Q: What does r2SCAN+rVV10 give for the reaction Zn-O + CH3OH → Zn-OCH3 + H-O of one molecule with one Zn-O bond in amorphous InGaZnO4 network (at one 2.01 Å bond picked as typical, with the attacked Zn bonded to 4 O, and the leaving O to 2 Zn and 2 In at angles of 107°, 118° and 127° to the bond, in the product) (remark: a learned potential made the glass; other bonds change too; the molecule falls apart with no barrier)?
A: The q_Bader(attacked Zn) is 1.32 e, the leaving O Bader charge is -1.30 e, the Bader charge on the O atom of the molecule is -1.20 e and the QTAIM charge of the transferred H atom is 0.60 e.